{"formula": "CdMnCl₄", "case": "2D sheet", "xc": "PBE", "electron affinity [eV]": 4.26}
{"formula": "monoclinic Sb₄SSe₃I₄", "sg": "#6", "case": "neutral Se-on-I antisite defect (Se(I)) (site 3 of 4), simulation box of 24 atoms", "xc": "PBE+D3(BJ)", "calculated largest gap near E_F [eV]": 1.170, "calculated E_gap (HOMO-LUMO) [eV]": 0.000}
{"formula": "rhombohedral NiSO", "sg": "#160", "xc": "rev-vdW-DF2", "volume per atom [Å³ per atom]": 13.2}
{"formula": "(010)-oriented monoclinic SiO₂ surface", "sg": "#9", "case": "4.4 Å thick", "xc": "RPBE", "electron affinity [eV]": 1.98, "measured": "SiO2 (amorphous): electron affinity 0.9 eV (300 K, approximate)"}
{"formula": "monoclinic ordered Zr₀.₅Ti₀.₅", "sg": "#12", "xc": "PBE", "mean Zr–neighbor distance (12 nearest neighbors) [Å]": 3.078, "mean Ti–neighbor distance (12 nearest neighbors) [Å]": 3.061}
{"formula": "CaBe2Ge2-type ThNi₂P₂", "xc": "PBEsol", "mean density of states in a window of roughly ±0.4 eV centred on E_F [states/eV per atom]": 0.424}
{"formula": "trigonal NbSnS₄", "sg": "#164", "case": "Te substituting for S (Te(S)) (next to 3 Nb), 1/16 substitution", "xc": "LDA", "mean density of states in a window of roughly ±0.4 eV centred on E_F [states/eV per atom]": 0.314}
{"formula": "(110)-oriented β-HgS surface", "sg": "#216", "case": "12.5 Å thick", "xc": "PBE", "IP [eV]": 5.52, "measured": "HgS (phase not stated): ionisation energy 5.9 eV (photoelectric threshold)"}